First-principles data

Q: What does DFT (r2SCAN) give for the Mg interstitial in wurtzite GaN (at the lowest point of the migration energy curve) (remark: a rival form or path lies close; not checked against measurements)?
A: The defect relaxation volume in charge state +2 at EF = E_VBM is 11.5 Å³ and the relaxation volume of the defect with charge +2, electron chemical potential at the CBM is 23.0 Å³.

Task: estimate the r2SCAN+rVV10//rev-vdW-DF2 result for SiCl3N(C(CH3)(NCH3))(CH3) adsorbed on Ru/Si-terminated CsCl-type RuSi(110) (remark: the same calculation in rev-vdW-DF2 missed its lab check on binding energies; an adsorbed state has a lower form, perhaps behind a barrier; a lower, chelated state may have been missed).
Answer: ΔG of adsorption at 200 °C and a pressure of 10 Pa, harmonic adsorbate model 0.70 eV, ΔG of adsorption at 300 °C and a pressure of 10 Pa, harmonic adsorbate model 1.01 eV and ΔG of adsorption at 400 °C and a pressure of 10 Pa, harmonic adsorbate model 1.31 eV

Q: What does DFT (r2SCAN) give for a Ga atom (bonded to 4 O; to 5 O without the defect; 3.02 Å from the defect) at an O vacancy holding one H (charge +1; as H on metal; the missing O was bonded to 3 Ga; nearest metals Ga at 1.7 Å, Ga at 1.8 Å, Ga at 2.4 Å, Ga at 3.0 Å and Ga at 3.1 Å) in amorphous Ga2O3 (remark: not checked against measurements; a learned potential made the glass; includes a lasting rearrangement of the glass; without the cell's charged background, about 0.2 eV higher per unit of positive charge; with the core hole its sign may differ)?
A: The initial-state ΔBE(Ga 1s) vs. the Ga mean in the defect-free film is 0.33 eV and the Ga 1s binding energy shift without final-state effects, relative to the same atom in the absence of the defect is 0.40 eV.

Task: estimate the rev-vdW-DF2 result for Sb-for-S substitution in a freestanding 2H-phase WS2 monolayer.
Answer: most stable charge state for EF at midgap -1 e